HISS gives a Fe_Ga-V_Ga pair in α-gallium nitride (net spin moment: 3 μB for charge +1, 2 μB for charge 0) (remark: the spin is unsure; may be a broken-symmetry spin state) a generalized coordinate change ΔQ, charge states +1/0 of 1.93 amu^½ Å and a ΔR_max between charge states +1 and 0 of 0.17 Å.
DFT-r2SCAN gives Ta on Al's site in alpha-Al2O3 in R-3c (net spin 1 μB at charge -3 and 0 μB at charge -4, in a metastable form at charge -3) (remark: one charge is never the lowest (negative U); an unsure charge correction) a generalized coordinate change ΔQ, charge states -3/-4 of 2.09 amu^½ Å and a ΔR_max between charge states -3 and -4 of 0.26 Å.
DD-r2SCAN gives a P_Si-V_Si pair in 4H-silicon carbide in No. 186 (hk configuration on Si sites, total magnetic moment 1 μ_B for q = -2 and 0 μ_B for q = -3) a generalized coordinate change ΔQ, charge states -2/-3 of 0.74 amu^½ Å and a ΔR_max between charge states -2 and -3 of 0.07 Å.
DFT-HSE06 gives interstitial hydrogen near the interface of amorphous SiO2 on (010) β-Ga2O3 (d = 3.4 Å from interface 1 into a-SiO2, bonding: 1 O (q = +1), 1 Si (q = -1)) (remark: one site in one model; one charge is only metastable; its depth differs with its charge; this method missed its lab check; includes rebonding) an offset ΔQ of the potential energy minima in the configuration coordinate diagram, +1/-1 of 9.9 amu^½ Å.